DFT results

At the scalar-relativistic LDA level, an isolated pair of neutral Cl and Sb atoms (lowest electronic state found, relative to the separate atoms) (remark: not checked against measurements) shows a V(r = 2 Å) of -2.811 eV and a V(r = 2.2 Å) of -3.907 eV.